First-principles data

Nb6RhPd(100) surface in No. 200, top layer Nb2Rh, then Nb / r2SCAN / WF: 4.3 eV
Ca9Sn3N2(10-10) surface in No. 164, top layer half a layer of CaSn, then 2 Ca / r2SCAN / WF: 3.3 eV
Ta2Si (ditantalum silicide) in No. 62, (100)-oriented surface, top layer Ta, then 2 Si / r2SCAN / WF: 3.7 eV
NiPd2Zn3(001) surface in No. 123, top layer half a layer of Zn, then Pd, Zn and Ni / r2SCAN / WF: 4.1 eV